{"formula": "(100)-oriented Ba₃RuNb₄O₁₄F surface", "sg": "P4bm", "xc": "r²SCAN", "surface energy σ [J/m²]": 1.0}
{"formula": "(211)-oriented ScV₂Pd₄Sb₄ surface", "sg": "I4̄2m", "xc": "r²SCAN", "surface energy σ [J/m²]": 1.1}
{"formula": "(101̄0)-oriented Li₂O surface", "sg": "P6̄2m", "xc": "r²SCAN", "surface energy σ [J/m²]": 0.7}
{"formula": "VW4Si3", "sg": "I4/mcm", "case": "(001) surface", "xc": "r²SCAN", "surface energy σ [J/m²]": 2.6}
{"formula": "(100)-oriented BiGaO₃ surface", "sg": "Pmc2₁", "xc": "r²SCAN", "surface energy σ [J/m²]": 0.8}
{"formula": "(201)-oriented V₃CP surface", "sg": "Pnma", "xc": "r²SCAN", "surface energy σ [J/m²]": 2.1}
{"formula": "(21̄1̄1)-oriented MnFe₆In₄SnO₁₈ surface", "sg": "P312", "xc": "r2SCAN+U", "remark": "may be polar", "surface energy σ [J/m²]": 1.3}
{"formula": "ZnSn3Sb2", "sg": "Pmma", "case": "(010) surface", "xc": "r2SCAN+rVV10", "surface energy σ [J/m²]": 0.6}
{"formula": "(014)-oriented C₁₃Sb₂H₂Br₆ surface", "sg": "P1̄", "xc": "r2SCAN+rVV10", "surface energy σ [J/m²]": 0.2}
{"formula": "(101̄0)-oriented Fr₂Te surface", "sg": "P6₃/mmc", "xc": "r2SCAN+rVV10", "surface energy σ [J/m²]": 0.2}
{"formula": "(010)-oriented LiMnO₂ surface", "sg": "Pmmn", "xc": "r²SCAN", "surface energy σ [J/m²]": 0.4}
{"formula": "(001)-oriented BiSbSe₃ surface", "sg": "P2₁/m", "xc": "r2SCAN+rVV10", "surface energy σ [J/m²]": 0.1}